Calculated properties

| crystal | method | remark | harmonic heat capacity (100 K) [J/(g K)] | harmonic heat capacity (150 K) [J/(g K)] | harmonic heat capacity (200 K) [J/(g K)] | harmonic heat capacity (250 K) [J/(g K)] | harmonic heat capacity (300 K) [J/(g K)] | harmonic heat capacity (400 K) [J/(g K)] |
|---|---|---|---|---|---|---|---|---|
| amorphous Si25Se75 | r²SCAN+rVV10 | a learned potential made the glass | 0.225 | 0.275 | 0.307 | 0.327 | 0.340 | 0.354 |